Dy₂OS₂ (Pnma, No. 62), S_{O} center by hybrid DFT (HSE06) (remark: 4f levels left out) -> (+2/0) charge transition level above the VBM 1.05 eV, (+2/0) charge transition level below the CBM 2.08 eV
CuGaTeS (Cc, No. 9), F_{Te} center by hybrid DFT (HSE06) -> (+1/-1) charge transition level above the VBM 1.00 eV, (+1/-1) charge transition level below the CBM 0.63 eV